## gaseous VCl3(NHtBu)⁺, singlet, cation of: (tert-butylamido)trichlorovanadium
ωB97X-D3(BJ) results
remark: the ion is at best metastable
Hirshfeld partial charge on vanadium: 0.47 e
least positive chlorine partial atomic charge (Hirshfeld): 0.04 e
highest Hirshfeld charge on any Cl atom: 0.08 e
Hirshfeld population charge on the tert-butylamido ligand: 0.38 e

## Cr_i in a-SiCN:H ([H] = 39 at.%), charge +1, Fermi level at mid-gap, mean over cells' lowest sites
HSE06 on r2SCAN geometries results
remark: not checked against measurements; the glass is a bond-switching model
E_sol vs. isolated Cr atom: -1.14 eV